Calculated properties

S6O17 (space group P1, #1) / r2SCAN meta-GGA / shear modulus: 5 GPa / Young's modulus: 13 GPa